ZrLiSiAs (P4/nmm) by PBEsol → density of states within about 0.2 eV of the Fermi level 0.195 states/eV per atom
alpha-Sr₂CrO₄ (I4/mmm) by PBEsol+U → density of states within about 0.2 eV of the Fermi level 0.296 states/eV per atom, spin polarisation near the Fermi level 99.88 %, largest spin moment on one atom 2.069 μB
CrGeTe2 (P-3m1), (10-10) surface, 7.2 Å film by PBE → density of states within about 0.2 eV of the Fermi level 0.315 states/eV per atom, spin polarisation near the Fermi level 68.34 %, largest spin moment on one atom 3.583 μB
silver antimonide (Ag₃Sb) (Pmmn) by r2SCAN+D4 → density of states within about 0.2 eV of the Fermi level 0.208 states/eV per atom
As3 F3 Ni2 P2 (Cm) by rev-vdW-DF2 (remark: doubtful) → density of states within about 0.2 eV of the Fermi level 0.246 states/eV per atom
Zn, (0001) film, about 7 Å thick, with Hg for the outermost Zn by MS2 (remark: doubtful) → density of states within about 0.2 eV of the Fermi level 0.227 states/eV per atom
rock-salt HfN (Fm-3m), (001) surface, 13.6 Å film by r2SCAN+SOC → density of states within about 0.2 eV of the Fermi level 0.266 states/eV per atom
Pb-Sn compound PbSn (R-3m), (11-20)-oriented surface, slab thickness = 6.8 Å by PBEsol → density of states within about 0.2 eV of the Fermi level 0.419 states/eV per atom
Mo-Co-Ni-Cu compound MoCoNiCu (I-4m2), (1 0 0)-oriented surface, slab thickness = 7.2 Å by PBE → density of states within about 0.2 eV of the Fermi level 1.035 states/eV per atom
C2 N1 Zr3 (P6₃22), (10-10)-oriented surface, slab thickness = 4.9 Å by PBEsol → density of states within about 0.2 eV of the Fermi level 0.589 states/eV per atom
Ag-Cd compound Ag₂Cd (Immm), (0 1 0)-oriented surface, slab thickness = 8.3 Å by PBEsol → density of states within about 0.2 eV of the Fermi level 0.356 states/eV per atom
L10 NiZn (P4/mmm) by LDA → density of states within about 0.2 eV of the Fermi level 0.312 states/eV per atom, mean Fermi velocity 7.103 10⁵ m/s
strontium chromium nitride (Sr₃CrN₃) (P6₃/m), (0001)-oriented surface, slab thickness = 7.9 Å by PBEsol (remark: doubtful) → density of states within about 0.2 eV of the Fermi level 0.336 states/eV per atom
Ge1 Ni1 Pt1 Si1 (P2₁), (1 0 0)-oriented surface, slab thickness = 10.8 Å by rev-vdW-DF2 → density of states within about 0.2 eV of the Fermi level 0.393 states/eV per atom
AuCu3-type ScIn₃ (Pm-3m), (1 1 1)-oriented surface, slab thickness = 7.7 Å by PW91 → density of states within about 0.2 eV of the Fermi level 0.666 states/eV per atom
hcp Ag (P63/mmc), (0001) surface, 11.8 Å film by PBEsol → density of states within about 0.2 eV of the Fermi level 0.295 states/eV per atom
Fe-Pt-Pd compound Fe₂PtPd (Pmmm) by PBEsol → density of states within about 0.2 eV of the Fermi level 0.647 states/eV per atom, mean Fermi velocity 4.432 10⁵ m/s, spin polarisation near the Fermi level -45.39 %, largest spin moment on one atom 2.871 μB
palladium nickel germanide (PdNiGe) (P4/nmm), (1 0 0)-oriented surface, slab thickness = 7.2 Å by PBEsol → density of states within about 0.2 eV of the Fermi level 0.444 states/eV per atom
B20 nickel monosilicide (P2₁3), (0 0 1)-oriented surface, slab thickness = 8.9 Å by r²SCAN → density of states within about 0.2 eV of the Fermi level 0.280 states/eV per atom
beryllium iron nickel silicide (BeFeNiSi), (110)-cut slab, thickness ≈ 8 Å, Zn substituted for the outermost Be by PBE → density of states within about 0.2 eV of the Fermi level 0.585 states/eV per atom, spin polarisation near the Fermi level -32.28 %
Ag-Cu-Al compound Ag₂Cu₂Al (R3m), (11-20)-oriented surface, slab thickness = 4.2 Å by PBEsol (remark: doubtful) → density of states within about 0.2 eV of the Fermi level 0.426 states/eV per atom
Nb-Cu compound NbCu (P6₃/mmc) by PBE (remark: doubtful) → density of states within about 0.2 eV of the Fermi level 0.610 states/eV per atom, mean Fermi velocity 2.855 10⁵ m/s
ordered PtSe₁.₅Te₀.₅ (P3m1) by LDA → density of states within about 0.2 eV of the Fermi level 0.326 states/eV per atom
Co-Cu-Al compound CoCu₃Al₂ (R-3m), (11-20)-oriented surface, slab thickness = 3.9 Å by PBE → density of states within about 0.2 eV of the Fermi level 0.815 states/eV per atom, largest spin moment on one atom 1.226 μB
In-Cu-Ir-Sn compound In₂CuIrSn₂ (R-3m), (11-20)-oriented surface, slab thickness = 6.7 Å by PBE (remark: doubtful) → density of states within about 0.2 eV of the Fermi level 0.456 states/eV per atom
ordered Ta₀.₅Nb₀.₅C (P-6m2), (11-20)-oriented surface, slab thickness = 4.5 Å by RPBE → density of states within about 0.2 eV of the Fermi level 0.594 states/eV per atom
lithium-intercalated graphite (LiC₆), (10-10)-oriented surface, slab thickness = 14.9 Å by PBEsol → density of states within about 0.2 eV of the Fermi level 0.250 states/eV per atom
B82-Zr₂Al (P6₃/mmc), (11-20)-oriented surface, slab thickness = 4.9 Å by PBEsol → density of states within about 0.2 eV of the Fermi level 1.614 states/eV per atom
tantalum silicide (TaSi) (P6₃/mmc), (0001)-oriented surface, slab thickness = 14.8 Å by PBE (remark: doubtful) → density of states within about 0.2 eV of the Fermi level 0.614 states/eV per atom
C1 Hf1 N1 Ti1 (P4/mmm), (1 1 0)-oriented surface, slab thickness = 4.4 Å by PBE → density of states within about 0.2 eV of the Fermi level 0.338 states/eV per atom
E-phase TiNiSi, (1 0 0)-oriented surface, slab thickness = 6.2 Å by PBE → density of states within about 0.2 eV of the Fermi level 0.826 states/eV per atom
Mg3Cd (P63/mmc), (0001) surface, 7.7 Å film by RPBE → density of states within about 0.2 eV of the Fermi level 0.532 states/eV per atom